DFT results

Cd2TeCl2 (P-3m1) was studied in PBEsol+D3(BJ), where its density of states within about 0.2 eV of the Fermi level equals 0.077 states/eV per atom.

CClN (Pmmn) (at 4.5 GPa) was studied in rVV10, where its mean electron effective mass equals 0.73 m_e.